Calculated properties

unsupported (101) nanosheet comprising 8 cationic layers of orthorhombic Pca21-HfO2, polar axis: c, adsorbed NH3: 1 per face, cell area: 36 Å² / r2SCAN+rVV10 (remark: not checked against measurements; it may have no barrier to the lower form; only metastable) / ⟨d_bond⟩ in cation layer 7 from the P+ face 2.108 angstrom / ⟨d_bond⟩ in cation layer 8 from the P+ face 2.085 angstrom
unsupported (110) nanosheet comprising 8 cationic layers of orthorhombic Pca21-Hf0.5Zr0.5O2, polar along c, Hf and Zr ordered in alternate layers, after adsorption of 2 H2O on each face of the 37 Å² cell / r2SCAN+rVV10 (remark: not checked against measurements; sensitive to the arrangement of H) / average bond length in cation layer 7 from the surface with the higher vacuum level 2.128 angstrom / average bond length in cation layer 8 from the surface with the higher vacuum level 2.099 angstrom
unsupported (011) nanosheet comprising 8 cationic layers of orthorhombic Pca21-ZrO2, polar along c, each face carrying 3 H2O per 38 Å² cell, with 1 H⁺ fewer on the positive face and 1 more on the negative face / r2SCAN+rVV10 (remark: not checked against measurements) / ⟨d_bond⟩ in cation layer 7 from the P+ face 2.148 angstrom / ⟨d_bond⟩ in cation layer 8 from the P+ face 2.127 angstrom